Within HSE, the Ag-Ga pair (Ag_{Zn}–Ga_{Zn}) in ZnO (charge +1, spin 1/2, about C1 symmetry, nucleus: Zn with 4 O at 1.96 to 1.99 Å, 3.07 Å from the atom with the most spin) (remark: the isotropic part lacks core polarization) is found to have a smallest-magnitude principal value of the ⁶⁷Zn hyperfine tensor of -4.13 MHz, a ⁶⁷Zn principal hyperfine coupling constant (intermediate in magnitude) of -6.29 MHz and a ⁶⁷Zn A-tensor principal value (largest by magnitude) of -6.66 MHz.